{"compound": "tetragonal SrRhGe", "space_group": "P4/nmm", "method": "r2SCAN+rVV10", "states at the Fermi level [per eV per atom]": 0.46}
{"compound": "tetragonal Au2In3Al", "space_group": "P-4m2", "method": "DFT (r2SCAN)", "states at the Fermi level [per eV per atom]": 0.32}
{"compound": "rhombohedral MnSnTe2", "space_group": "R-3m", "method": "r2SCAN+rVV10", "states at the Fermi level [per eV per atom]": 0.042}
{"compound": "Ca2AgSi3", "space_group": "Fmmm", "method": "DFT (r2SCAN)", "states at the Fermi level [per eV per atom]": 0.13}
{"compound": "hexagonal KPb2", "space_group": "P6_3/mmc", "method": "DFT (r2SCAN)", "states at the Fermi level [per eV per atom]": 0.39}
{"compound": "rhombohedral Sc4Ni2PdCu", "space_group": "R-3m", "method": "DFT (r2SCAN)", "states at the Fermi level [per eV per atom]": 0.60}
{"compound": "monoclinic Ca4PtN", "space_group": "C2/c", "method": "DFT (r2SCAN)", "states at the Fermi level [per eV per atom]": 0.40}
{"compound": "monoclinic Ni2RhPt6", "space_group": "C2/m", "method": "DFT (r2SCAN)", "states at the Fermi level [per eV per atom]": 0.72}
{"compound": "tetragonal Ca2MgZnN", "space_group": "P4/mmm", "method": "DFT (r2SCAN)", "states at the Fermi level [per eV per atom]": 0.39}
{"compound": "tetragonal La2NiIr3Ga4", "space_group": "P-4m2", "method": "DFT (r2SCAN)", "states at the Fermi level [per eV per atom]": 0.54}
{"compound": "monoclinic La3Pd2In3", "space_group": "C2/m", "method": "DFT (r2SCAN)", "states at the Fermi level [per eV per atom]": 0.59}
{"compound": "monoclinic La2Ni2Ru", "space_group": "C2/c", "method": "DFT (r2SCAN)", "states at the Fermi level [per eV per atom]": 0.89}